First-principles data

compound	symmetry	method	bulk modulus B_0 [GPa]
Ni2Pt2GeSi	P4mm, tetragonal	PET-OMat-S (machine-learned potential)	193
CaPdCuGa2	I-4m2	PET-OMat-S (machine-learned potential)	69